At the r²SCAN level, Si on As's site at the As core of the Frank partial of vacancy type in GaAs (F-43m) (Burgers vector 1/3⟨111⟩, line along ⟨110⟩, fault plane (111), lowest core structure found, one defect per 16.0 Å of line) (remark: not checked against measurements; includes the potential of a charged line, which depends on the cell) shows a transition level above the bulk valence band (+1/0, at the core) of 0.22 eV and a transition level above the bulk valence band (0/-1, at the core) of 0.28 eV.
According to r²SCAN, Fe substituting for Si at an undissociated screw dislocation in Si (Fd-3m) (Burgers vector 1/2⟨110⟩, line along ⟨110⟩, core structure: glide set, reconstructed with a double period, one defect per 15.4 Å of line) (remark: not checked against measurements) has a transition level above the bulk valence band (+1/0, in the bulk) of 0.07 eV and a transition level above the bulk valence band (0/-1, in the bulk) of 0.34 eV.